Computed values

Within r2SCAN with HSE06 band edges, largely disordered MoSr on amorphous HfO2 with 7 O/nm² between them (remark: a learned potential made the glass; doubtful) is found to have a hole barrier of 4.607 eV.
Within r2SCAN+rVV10, Pa-3 SrN2O6(100) on Pnma GeS(001) is found to have a work of separation of 0.19 J/m², a shortest distance across of 2.92 Å and an interface dipole of 0.43 eV.
a film of ZrRu on AlP(110) was studied in r2SCAN with HSE06 band edges (remark: this method failed its lab check), where its electron barrier equals 0.36 eV and its hole barrier equals 1.90 eV.
a ZrTe2(0001) contact on Bi2Se3(0001) was studied in r2SCAN+rVV10 with HSE06 band edges (remark: this method failed a lab check: a barrier's change between two metals on one substrate), where its hole barrier equals 0.63 eV.
Fd-3m TiW(111) [bcc (111)] on Pbcn W2C(010) was studied in r2SCAN+rVV10, where its work of separation equals 5.99 J/m², its shortest distance across equals 2.03 Å and its contact potential equals -1.42 eV.
Within HSE06 with r2SCAN's spin-orbit shift, a bilayer with MgAl2S4 on top of MoTe2 is found to have a calculated lower sheet's gap of 1.367 eV and a calculated upper sheet's gap of 3.018 eV.
Within HSE06 + SOC, In0.5Ga0.5As0.25P0.75/Ge on GaAs(110) (remark: this method failed a lab check: barrier for electrons) is found to have an electron barrier from the first layer into the second of -0.136 eV.
BiOF(001) on a TiNiSn(100) substrate was studied in r2SCAN+rVV10 with HSE06 band edges, where its valence offset (film less substrate) equals -2.84 eV.
Within r2SCAN+rVV10 with HSE06 band edges, Y2MoO6(010) on a TaON(100) substrate is found to have a valence offset (film less substrate) of -0.66 eV and a conduction offset (film less substrate) of -0.40 eV.
Within r2SCAN with HSE06 band edges, a film of Sc3RuC4 on GaP(001) (remark: this method failed its lab check) is found to have an electron barrier of 0.85 eV and a hole barrier of 1.38 eV.
a Fe(110) coating on Ta-terminated Ta2N(0001) was studied in r2SCAN+rVV10 (remark: this method failed its lab check), where its work of separation equals 5.01 J/m², its work of adhesion (at most twice the metal's surface energy) equals 5.01 J/m² and its contact angle equals 40 degrees.
P4/mmm TiAl(001) on I-42m Cu2ZnSiTe4(001) was studied in r2SCAN+rVV10 with HSE06 band edges (remark: this method failed a lab check: a barrier's change between two metals on one substrate), where its electron barrier equals 0.59 eV and its hole barrier equals 0.28 eV.
BaSnO3/Sr0.5Pb0.5SnO3 on PrScO3(001) was studied in a dielectric-dependent hybrid + SOC (remark: this method failed a lab check: barrier for electrons), where its electron barrier from the first layer into the second equals 0.862 eV.
Within r2SCAN+rVV10, R-3m Ca2Pt3O8(0001) on P21/m V2O5(001) is found to have a work of separation of 0.75 J/m², a shortest distance across of 2.37 Å and an interface dipole of -2.71 eV.
IrF3(10-14) on a trigonal GeO2(10-11) substrate was studied in r2SCAN+rVV10 with HSE06 band edges, where its valence offset (film less substrate) equals 1.21 eV and its conduction offset (film less substrate) equals -0.99 eV.
bilayer CaB2N2H10 was studied in r2SCAN+rVV10, where its work of separation equals 0.274 J/m², its shear stiffness equals 9.4 GPa/nm and its gap between the layers' outermost nuclei equals 0.908 Å.
CuCl(100) on a GaP(100) substrate, lattice match 2 was studied in r2SCAN+rVV10 with dielectric-dependent hybrid r2SCAN band edges (remark: this method missed its lab check), where its valence offset (film less substrate) equals -0.16 eV and its conduction offset (film less substrate) equals 0.58 eV.
Within r2SCAN+rVV10 with HSE06 band edges, a CoSn(0001) contact on CuPN2(100) (remark: this method failed a lab check: a barrier's change between two metals on one substrate) is found to have an electron barrier of 2.18 eV and a hole barrier of 1.10 eV.
Within r²SCAN, Sc3In on ZnS(001) is found to have an interface energy of -1.95 J/m².
AgGaS2(101) on a ZnGa2O4(100) substrate was studied in r2SCAN+rVV10 with HSE06 band edges, where its valence offset (film less substrate) equals 2.18 eV and its conduction offset (film less substrate) equals 0.03 eV.
Within HSE06, Se in place of Si at the interface of C49-TiSi2(021) on Si(110) (1.19×10¹⁴ per cm²) (remark: another sort of site lies lower; an idealized interface; the same calculation in r2SCAN failed its lab check) is found to have a shift of the electron barrier (doped less clean) of -0.28 eV.
Pm-3m ScRh3(111) on R-3m Sb2Te2Se(0001) was studied in r2SCAN+rVV10 (remark: this method failed a lab check: work of separation), where its work of separation equals 1.80 J/m².
PrCd(100) grown on AgAlSe2(101) was studied in r2SCAN+rVV10, where its shortest distance across equals 2.83 Å and its interface dipole equals -1.31 eV.
an In0.5Ga0.5As/In0.6875Ga0.3125P heterostructure on InP(001) was studied in HSE06 + SOC, where its electron barrier from the first layer into the second equals 0.373 eV, its hole barrier from the first layer into the second equals 0.304 eV, its calculated first layer's gap equals 0.652 eV and its calculated second layer's gap equals 1.329 eV.